DFT results

Li2ThTl2S4 (space group C2/m), neutral Tl vacancy, 36-atom cell | PBEsol | theoretical maximum bandgap in the neighbourhood of the Fermi energy: 1.957 eV | theoretical gap between the highest occupied and lowest unoccupied levels: 0.000 eV
Cs₂CaZn₂SeS₃ (space group Cm) | vdW-DF-C09 | V/N: 26 Å³/atom